DFT results

HgCdTe2 [P3m1], holes / r2SCAN with spin–orbit coupling (remark: The undoped crystal's own electrons and holes change the coefficient by 10 μV/K or more up to 10¹⁹ per cm³ at 300 K, up to 10¹⁹ at 600 K and up to 10²⁰ at 900 K, and the second set's often at heavier doping and lower temperature too. Those values, of which some even have their sign reversed, hang on the gap, and on giving electrons and holes the same relaxation time. r2SCAN usually makes a gap too narrow. HSE06 gives these bands a gap of 0.34 eV) / S at carrier concentration 1e+18 cm⁻³ and T = 900 K -75 μV/K / S at carrier concentration 1e+19 cm⁻³ and T = 900 K 14 μV/K / S at carrier concentration 1e+20 cm⁻³ and T = 900 K 200 μV/K / S at carrier concentration 1e+21 cm⁻³ and T = 900 K 78 μV/K